DFT results

baddeleyite-type hafnium dioxide, defect pair of an Al substitutional on Hf and a S substitutional on O, charge +3, on the O site with 3 Hf at 2.04 to 2.14 Å by r²SCAN -> Bader charge of O (one atom 2.0 Å from the defect's centre) -1.27 e, Bader charge of O (one atom 2.1 Å from the defect's centre) -1.31 e, Bader charge of O (mean over 2 atoms 2.3 Å from the defect's centre) -1.42 e, Bader charge of O (one atom 2.6 Å from the defect's centre) -1.45 e, Bader charge of O (one atom 2.7 Å from the defect's centre) -1.45 e, Bader charge of Hf (one atom 3.2 Å from the defect's centre) 2.58 e
amorphous In-Zn mixed oxide with a molar In-to-Zn ratio of 1:2, Zn atom (bonded to 5 O; 2.45 Å from the defect) at interstitial H (charge -1; as a hydroxyl; nearest metals Zn at 2.4 Å, Zn at 2.5 Å, Zn at 2.5 Å, Zn at 2.5 Å and In at 3.1 Å) by r²SCAN (remark: such values missed their lab check; a learned potential made the glass; it may ionize in a larger cell; metals trap two of the electrons, and in HSE06 such forms are almost never as stable as charge +1; includes a lasting rearrangement of the glass) -> quadrupole coupling C_Q of ⁶⁷Zn 17.4 MHz, field-gradient asymmetry η 0.68
amorphous indium gallium zinc oxide with an atomic ratio of In:Ga:Zn = 1:1:4, O atom (bonded to 1 In, 1 Ga and 1 Zn; 2.96 Å from the defect) at interstitial H (charge +1; as a hydroxyl; nearest metals Zn at 2.4 Å, Ga at 2.4 Å, Zn at 2.6 Å, In at 2.7 Å and Ga at 3.3 Å) by LAK on r²SCAN geometries (remark: such values missed their lab check; a learned potential made the glass; includes a lasting rearrangement of the glass) -> quadrupole coupling C_Q of ¹⁷O 4.35 MHz
hydroxylated (0001) surface of α-Al2O3 at a bridging OH coverage of 15.3 nm⁻², band of the symmetric Al-O stretch of OH bonded to two Al and Ru (mixed with the Al-O stretch of O bonded to two Al and Ru; one mode per cell) at the reacting site after the step O-H* + RuCp2 → O-Ru(C5H5)* + CpH, 1.4 nm² cell by r²SCAN+rVV10 (remark: the product may have lower forms) -> mean length of the stretching bonds 1.855 Å, Cartesian force constant between the bond's two atoms (along the bond) 8.0 eV/Å²
HfO2 film on the Si(001) substrate, Si vacancy (charge 0; 0.4 Å into the Si from the interface; nearest its centre are O at 2.0 Å, Si at 2.1 Å and Si at 2.2 Å) in a stack by PBEsol on HSE06 geometries (remark: atoms' shifts narrowly missed their lab check; one small model of the interface) -> initial-state Si 2p binding-energy shift caused by the defect (one atom 3.9 Å from the defect's centre, the higher in value of 2 sorts there) 0.35 eV, initial-state O 1s binding-energy shift caused by the defect (one atom 3.9 Å from the defect's centre) -0.03 eV, initial-state O 1s binding-energy shift caused by the defect (one atom 4.0 Å from the defect's centre) -0.11 eV, initial-state O 1s binding-energy shift caused by the defect (one atom 4.1 Å from the defect's centre) 0.08 eV
amorphous In-Ga-Zn oxide (In:Ga:Zn = 2:1:3), O atom (bonded to 1 In and 2 Zn; 3.73 Å from the defect) at interstitial H (charge -1; as a hydroxyl; nearest metals Zn at 2.5 Å, In at 2.5 Å, Zn at 2.5 Å, Zn at 2.6 Å and In at 2.7 Å) by r²SCAN (remark: not checked against measurements; a learned potential made the glass; it may ionize in a larger cell; metals trap two of the electrons, and in HSE06 such forms are almost never as stable as charge +1; without the cell's charged background, about 0.2 eV higher per unit of positive charge; with the core hole its sign may differ) -> initial-state O 1s binding-energy shift (relative to its element's mean in the defect-free film) -0.70 eV, initial-state O 1s binding-energy shift (relative to the same atom without the defect) -0.37 eV
interstitial H in amorphous In-Ga-Zn oxide (In:Ga:Zn = 4:1:1), 174-atom sample no. 7 by HSE06 (relaxed in HSE06) + transition-state theory with r²SCAN prefactors (remark: a learned potential made the glass; the activation energy is too high, to judge by measurements; corrected for the glass's own relaxation) -> log10 of the defect's diffusivity in cm²/s (charge +1, at 100 °C) -14.1, log10 of the defect's diffusivity in cm²/s (charge +1, at 200 °C) -11.5, log10 of the defect's diffusivity in cm²/s (charge +1, at 300 °C) -9.8, log10 of the defect's diffusivity in cm²/s (charge +1, at 400 °C) -8.7
wurtzite aluminum nitride, defect pair of a Si substitutional on Al and a Ti substitutional on Al, charge +1, C1 symmetry, atom: the defect's Si, with 4 N as neighbours by HSE06 at r²SCAN's lattice -> single-atom (Einstein) wavenumber (stiffest axis, with all other atoms held) 577 cm-1
MoCl4 on the (110) surface of molybdenum precovered with 14.3 aluminum atoms per nm², 1.12 nm² cell by rev-vdW-DF2 (remark: it may split as it lands) -> net Bader charge on the adsorbate -3.04 e, work function change on adsorption 0.28 eV, highest harmonic wavenumber of the adsorbate 313 cm-1
HfSiO4 film on the Si(001) substrate, O atom (bonded to 2 Si at 1.68 to 1.78 Å and 1 Hf at 2.50 Å; 1.8 Å from the defect's centre; 0.3 Å into the amorphous HfSiO4 from the interface) at a Si dangling bond (backed by two Si and one O) (charge -1; 0.3 Å into the Si from the interface) in a stack by HSE (remark: one small model of the interface) -> intrinsic-atomic-orbital (IAO) charge of O (ground state) -0.87 e
amorphous In-Ga mixed oxide with a molar In-to-Ga ratio of 1:5, Ga atom (neighbours O at 1.82, 1.86, 1.88 and 1.97 Å; nearest metal Ga at 2.75 Å; 2.55 Å from the defect) at an O vacancy (charge +2; the missing O was bonded to 1 In and 2 Ga; nearest metals Ga at 2.4 Å, Ga at 2.6 Å, In at 2.6 Å, In at 3.0 Å and Ga at 3.1 Å) by r²SCAN (remark: such values missed their lab check; a learned potential made the glass; includes a lasting rearrangement of the glass; the sign means little, as η is near 1) -> quadrupole coupling C_Q of ⁷¹Ga 26.4 MHz, field-gradient asymmetry η 0.92
reaction CHNH2* → NH2* + CH* on Al/Cu-terminated η2-CuAl(001) (axes b < c < a) by r²SCAN+rVV10//rev-vdW-DF2 (remark: the same calculation in rev-vdW-DF2 missed its lab check) -> activation barrier from the adsorbed reactant 1.06 eV
m-phase ZrO2 (P21/c) containing lanthanum at 12.5% and molybdenum at 6.25% of all cations, stress-free, one quasi-random Zr26La4Mo2O64 cell by HSE (remark: not checked against measurements; the monoclinic phase is strongly distorted) -> calculated band gap (counting any defect levels) 3.57 eV
N on Si's site near the interface of Si4O5N2 on Si(001), 2.1 Å into the Si from interface 1 by r²SCAN (remark: one site in one model; includes a wider rearrangement of the stack; the same calculation in HSE06 missed its lab check) -> transition level above valence band of Si (+1/0) 0.70 eV
amorphous In-Ga-Zn oxide (In:Ga:Zn = 1:4:1), Ga atom (bonded to 5 O; 3.92 Å from the defect) at interstitial H (charge -1; as a hydroxyl; nearest metals Ga at 2.5 Å, Zn at 2.7 Å, In at 2.7 Å, Ga at 3.0 Å and In at 3.0 Å) by r²SCAN (remark: not checked against measurements; a learned potential made the glass; it may ionize in a larger cell; metals trap two of the electrons, and in HSE06 such forms are almost never as stable as charge +1; includes a lasting rearrangement of the glass; without the cell's charged background, about 0.2 eV higher per unit of positive charge; with the core hole its sign may differ) -> initial-state Ga 1s binding-energy shift (relative to its element's mean in the defect-free film) 0.08 eV, initial-state Ga 1s binding-energy shift (relative to the same atom without the defect) -0.08 eV
lattice diffusion of Ga in fcc Ir by RPBE (remark: the same calculation in r2SCAN missed its lab check) -> migration barrier of the pair of substitutional Ga and a vacancy on Ir sites 2.30 eV